Simulation summary

(0001) rhombohedral Pd₁₂Cu₆Ga surface (space group R-3, no. 148) by r2SCAN meta-GGA => ΔE_H* (r2SCAN) -0.70 eV, ΔE_S* (r2SCAN) -1.721 eV, r2SCAN-calculated ΔΔE_ads(H − S) 1.02 eV
Mn2Ga3 (space group P4/m), (121) surface by r2SCAN meta-GGA => ΔE_H* (r2SCAN) -0.10 eV, ΔE_N* (r2SCAN) 0.17 eV, r2SCAN-calculated ΔΔE_ads(H − N) -0.27 eV
BaSn3 (space group P63/mmc), (10-10) surface, slab: large by r2SCAN meta-GGA => ΔE_H* (r2SCAN) 0.31 eV
(001) tetragonal MgZr₂Cu surface (space group P4/mmm, no. 123), slab: large by r2SCAN meta-GGA => ΔE_H* (r2SCAN) -0.892 eV
La6Co13Bi (space group I4/mcm), (001) surface by r2SCAN meta-GGA => ΔE_H* (r2SCAN) -0.78 eV, ΔE_O* (r2SCAN) -2.92 eV, r2SCAN-calculated ΔΔE_ads(H − O) 2.13 eV
(111) tetragonal Hf₂N surface (space group P4₂/mnm, no. 136) by r2SCAN meta-GGA => ΔE_H* (r2SCAN) -1.36 eV
(101) tetragonal MgPd₅Hg₂ surface (space group I4/mmm, no. 139) by r2SCAN meta-GGA => ΔE_H* (r2SCAN) -0.62 eV, ΔE_O* (r2SCAN) 0.80 eV, r2SCAN-calculated ΔΔE_ads(H − O) -1.42 eV
(100) antiperovskite Co₃ZnN surface by r2SCAN meta-GGA => ΔE_H* (r2SCAN) -0.58 eV, ΔE_S* (r2SCAN) -2.48 eV, r2SCAN-calculated ΔΔE_ads(H − S) 1.90 eV